{"compound": "Fe3LiO4", "space_group": "C2/m, No. 12", "method": "r2SCAN+U", "density [g cm⁻³]": 5.07, "E_hull (compound itself excluded from the hull) [meV/atom]": 27}
{"compound": "CuNiO2", "space_group": "C2, No. 5", "method": "DFT (r2SCAN)", "density [g cm⁻³]": 6.80, "E_hull (compound itself excluded from the hull) [meV/atom]": 37, "E_coh per atom [eV per atom]": 4.48}
{"compound": "Rb2AgInF6", "space_group": "C2/c", "method": "DFT (r2SCAN)", "density [g cm⁻³]": 4.46, "E_hull (compound itself excluded from the hull) [meV/atom]": 40, "E_coh per atom [eV per atom]": 3.77}
{"compound": "BaCoOS", "space_group": "Cmcm, No. 63", "method": "DFT (r2SCAN)", "density [g cm⁻³]": 5.29, "E_hull (compound itself excluded from the hull) [meV/atom]": 15, "E_coh per atom [eV per atom]": 4.95}